[r²SCAN+rVV10] hydroxylated monoclinic ZrO2(-111), with 2.3 terminal OH, 2.3 bridging OH and 2.3 H2O per nm², etch step *Zr + *OH + HF(g) + NH3(g) → *Zr-F + H2O(g) + NH3(g) (HF turning OH into H2O, with NH3 as the proton's relay), 1.33 nm² cell (remark: the saddle covers only a later part of the step; charges from the smooth valence density): Bader charge of the reacting O atom at the transition state = -1.33 e, Bader charge of the reacting F atom at the transition state = -0.78 e, Bader charge of the reacting N atom at the transition state = -1.32 e
[r²SCAN+rVV10] bare amorphous Al2O3, etch step *Al + *OH + HCl(g) → *Al-Cl + H2O(g) (HCl turning OH into H2O; once the site has reacted with 1 HCl), at a site with one Al that starts bonded to O at 1.78, O at 1.79, O at 1.86, O at 1.89 and O at 1.90 Å, 1.11 nm² cell (remark: one patch of a glass that a learned potential made; charges from the smooth valence density): Bader charge of the reacting O atom at the transition state = -1.43 e, Bader charge of the reacting Cl atom at the transition state = -0.64 e, Bader charge of the reacting H atom at the transition state = 0.54 e